Y5RuRh2 (space group Pbam); r²SCAN; reflectance (450 nm): 54 %; reflectance (550 nm): 52 %; reflectance (633 nm): 52 %; reflectance (650 nm): 52 %
UVO5 (space group Pbcm); r2SCAN+U; elastic constant (C44): 96.2 GPa; elastic constant (C55): 31.3 GPa; elastic constant (C66): 34.8 GPa
YIn2GaS6 (space group C2/c); r2SCAN+rVV10; field gradient Vzz (Y): -5.03 ×10²¹ V/m²; field gradient's asymmetry (Y): 0.53; field gradient Vzz (In): -10.3 ×10²¹ V/m²; field gradient's asymmetry (In): 0.39; quadrupole coupling size (In): 193 MHz; highest NQR line (In): 31.8 MHz
LaNb2O6Cl (space group Pnma); r²SCAN; bulk over shear modulus: 1.79; longitudinal sound speed: 6.26 km/s; transverse sound speed: 3.54 km/s; mean sound speed: 3.94 km/s; Debye temperature: 475 K; minimum lattice thermal conductivity: 1.2 W/(m K)
MoRh3Zn2 (space group P4/mmm); r²SCAN; interband ε2 (0.5 eV): 57; interband ε2 (0.75 eV): 43; interband ε2 (1 eV): 39; interband ε2 (1.25 eV): 32; interband ε2 (1.5 eV): 33; interband ε2 (2 eV): 27
CsAgF5 (space group Immm); r²SCAN; net moment: 0.0 μB per atom
Nb4MnRu3 (space group P4/mmm); r²SCAN; states at the Fermi level per eV per atom of its element (Nb 4d): 0.79; states at the Fermi level per eV per atom of its element (Mn 3d): 0.37; states at the Fermi level per eV per atom of its element (Ru 4d): 0.58
CsCl-type DyMg; r²SCAN; electrons per atom (filled shells, Dy 5d): 2.5; band centre from the Fermi level (filled shells, Dy 5d): -1.12 eV
SrAg6Zn6 (space group Immm); r²SCAN; states at the Fermi level per eV per atom of its element (Sr 4d): 0.69; states at the Fermi level per eV per atom of its element (Ag 4d): 0.041; states at the Fermi level per eV per atom of its element (Zn 3d): 0.007
LaMg7Ag5 (space group Imm2); r²SCAN; shear modulus: 22.9 GPa; Young's modulus: 60.8 GPa; Poisson ratio: 0.33; density: 5.22 g/cm³; hydrostatic bulk modulus: 59.6 GPa; universal anisotropy index: 0.97
ScGa3Al2 (space group Cmmm); r²SCAN; mean Bader basin volume (Sc): 11.5 Å³; mean Bader basin volume (Ga): 20.1 Å³; mean Bader basin volume (Al): 14.5 Å³
PdPtAu (space group C2/m); r²SCAN; interband ε2 (0.5 eV): 110; interband ε2 (0.75 eV): 111; interband ε2 (1 eV): 64; interband ε2 (1.25 eV): 44; interband ε2 (1.5 eV): 30; interband ε2 (2 eV): 18
C14H28CoN2O12 (space group P-1); r2SCAN+U+rVV10; nearest neighbours (H–O): 0.98 Å; nearest neighbours (H–C): 1.08 Å; nearest neighbours (C–O): 1.26 Å; nearest neighbours (N–C): 1.34 Å; nearest neighbours (C–C): 1.38 Å; nearest neighbours (Co–O): 2.05 Å
RuZn7 (space group Fm-3m), ruthenium-99 Mössbauer spectra; r²SCAN; isomer shift against Ru metal (Ru): -0.70 mm/s; quadrupole coupling (Ru): 0.00 mm/s
SrAg2Zn3 (space group P6/mmm); r²SCAN; bulk modulus: 68 GPa
Fe3Si (space group P6_3/mmc); r²SCAN; mean Bader charge (Fe): 0.11 e; mean Bader charge (Si): -0.33 e
RuPtGa2 (space group P4/mmm); r²SCAN; reflectance (450 nm): 44 %; reflectance (550 nm): 47 %; reflectance (633 nm): 51 %; reflectance (650 nm): 51 %
TiVSn (space group I4/mmm); r²SCAN (remark: With all its spins parallel, the crystal lies 75 meV per spin above this order in r2SCAN, which is far less than in the model. So its spins don't follow the model, and none of these values can be relied on); mean spins with what they induce (V): 1.27 μB
La2AgCuO2S2 (space group P-4m2); HSE06; calculated least direct gap: 2.60 eV; calculated band gap with spin-orbit coupling: 2.60 eV
Sc8Si3Te4Se (space group R-3m); r²SCAN; electrons per atom (filled shells, Sc 3d): 1.8; band centre from the Fermi level (filled shells, Sc 3d): -2.60 eV; electrons per atom (filled shells, Si 3p): 3.4; band centre from the Fermi level (filled shells, Si 3p): -2.06 eV; electrons per atom (filled shells, Te 5s): 1.7; band centre from the Fermi level (filled shells, Te 5s): -12.23 eV
Er2AlSi2 (space group Immm); r²SCAN; shear modulus: 66.0 GPa; Young's modulus: 162 GPa; Poisson ratio: 0.22; density: 7.06 g/cm³; hydrostatic bulk modulus: 96.8 GPa; universal anisotropy index: 0.29
ScNi2Ge (space group P6_3/mmc); r²SCAN; elastic constant (C11): 278 GPa; elastic constant (C12): 118 GPa; elastic constant (C13): 81.1 GPa; elastic constant (C33): 207 GPa; elastic constant (C44): 64.7 GPa
Cs5H3At2 (space group C2/m); r2SCAN+rVV10; electron density of states mass: 0.78 m_e; effective density of conduction states at 300 K: 1.7e+19 per cm³; distance to the next conduction band: 0.28 eV; hole mass: 5.6 m_e; hole density of states mass: 6.0 m_e; effective density of valence states at 300 K: 3.7e+20 per cm³
AgSn2As3 (space group Cc); r2SCAN+rVV10; states at the Fermi level: 0.015 per eV per atom
Ba2NdRuO6 (space group Fm-3m); r²SCAN; mean Bader charge (Ba): 1.59 e; mean Bader charge (Nd): 2.14 e; mean Bader charge (Ru): 2.16 e; mean Bader charge (O): -1.25 e
Na4CuPoO6 (space group C2/c); r²SCAN; mean electron mass: 0.74 electron masses
CeAgI4 (space group P2/m); r2SCAN+rVV10; net moment: 0.2 μB per atom
CsNdZnTe3 (space group Cmcm); r2SCAN+rVV10 shifted to the HSE06 gap; refractive index at long wavelengths: 2.54; electronic permittivity: 6.47; refractive index at 589 nm: 2.90; birefringence at long wavelengths: 0.174; birefringence at 589 nm: 0.427; onset of direct absorption at 1 per μm: 2.17 eV
LaPdAuIn2 (space group P4/nmm); r²SCAN; electrons per atom (filled shells, La 5d): 1.9; band centre from the Fermi level (filled shells, La 5d): -2.16 eV; electrons per atom (filled shells, La 4f): 0.1; band centre from the Fermi level (filled shells, La 4f): -1.56 eV; electrons per atom (filled shells, Pd 4d): 9.3; band centre from the Fermi level (filled shells, Pd 4d): -3.01 eV
Na2ErWO4(PO4) (space group Ibca); r²SCAN; mean Bader charge (Na): 0.91 e; mean Bader charge (Er): 2.29 e; mean Bader charge (W): 2.94 e; mean Bader charge (P): 3.88 e; mean Bader charge (O): -1.37 e
YScPt2Ga4 (space group Amm2); r²SCAN; absorption of a small sphere in water (400 to 700 nm): 15 μm²/μm³; absorption of a small sphere in water (700 to 1350 nm): 5.5 μm²/μm³
BaCdSiSe4 (space group Ama2); r2SCAN+rVV10; mean electron mass: 0.52 electron masses